## Zr3NbRh2 (P4/mmm)
r2SCAN results
shear modulus: 34.1 GPa
Young's modulus: 95.2 GPa
Poisson ratio: 0.40
density: 8.57 g/cm³
hydrostatic bulk modulus: 155 GPa
universal anisotropy index: 4.4